Ru3Tc [No. 194] by r2SCAN → bulk modulus B_0 338 GPa